Computed values

When RbNbSe3 (Cmc21) is calculated with r2SCAN-L (remark: doubtful: it includes the strain energy of another functional's geometry), the formation energy is -1.1 eV per atom.
We ran PET-OMat-S (machine-learned potential) on BaPdAgGa (R3m) and found that its formation energy is -0.5 eV per atom.
We ran MACE-MPA-0 (machine-learned potential) on BaLiIn3 (I-4m2) and found that its formation energy is -0.4 eV per atom.
We ran LDA on monoclinic In2Ga2SSe3 (No. 6) and found that its formation energy is -0.6 eV per atom.
We ran r²SCAN on orthorhombic Zr4RhCu (No. 65) and found that its formation energy is -0.4 eV per atom.
When hexagonal ScPd2Zn3 (No. 191) is calculated with vdW-DF-C09, the formation energy is -0.6 eV per atom.
When tetragonal Ba2AlNbO6 (No. 123) is calculated with GGA-PBEsol, the formation energy is -3.0 eV per atom.
When rhombohedral LaMgAuAg (No. 160) is calculated with r²SCAN, the formation energy is -0.5 eV per atom.
We ran r²SCAN on tetragonal MnNi5 (No. 123) (remark: not the ground state) and found that its formation energy is 0.0 eV per atom.
When trigonal Zr3Ta2AlC2 (No. 156) is calculated with HSE (remark: doubtful: it includes the strain energy of another functional's geometry), the formation energy is -0.6 eV per atom.
When orthorhombic MgGe2O5 (No. 63) is calculated with r²SCAN, the formation energy is -2.1 eV per atom.
When rhombohedral ordered MgSe0.5Te0.5 (No. 160) is calculated with GGA-PBEsol, the formation energy is -1.0 eV per atom.
We ran LDA on trigonal Ta2Zr4C3 (No. 156) (remark: doubtful: it includes the strain energy of another functional's geometry) and found that its formation energy is -0.6 eV per atom.
We ran GGA-PBEsol on tetragonal NaGaSe2 (No. 122) and found that its formation energy is -0.8 eV per atom.
When tetragonal In2GaAl2Sb5 (No. 119) is calculated with GGA-PBEsol, the formation energy is -0.1 eV per atom.
We ran PET-OMAD-S (machine-learned potential) on TiV5C4N2 (C2) and found that its formation energy is -0.9 eV per atom.